Computed values

crystal	space group	theory	result
C₂₂H₂₀F₄I₂N₄O₂	P1̄	r²SCAN+rVV10	elastic constant C24 -4.8 GPa; elastic constant C25 -2.7 GPa; elastic constant C26 7.0 GPa; elastic constant C34 0.9 GPa; elastic constant C35 -2.5 GPa; elastic constant C36 0.4 GPa
NiCuAl₂	Fm3̄m	DFT (r2SCAN)	calculated electronic band gap 0.00 eV
BaCuGa₆	P4/mmm	DFT (r2SCAN)	nearest-neighbour Ga–Ga distance 2.57 Å; distance between the nearest copper and gallium atoms 2.58 Å; distance between the nearest barium and gallium atoms 3.41 Å
CdAlSbTe	R3m	r²SCAN+rVV10	density of states effective mass for electrons 0.11 m₀; conduction-band effective DOS at 300 K 8.6e+17 per cm³; gap to the next-higher conduction band 0.38 eV; valence-band hole effective mass 0.42 m₀; effective hole mass for density of states calculations 1.0 m₀; effective density of states in the valence band at 300 K 2.7e+19 per cm³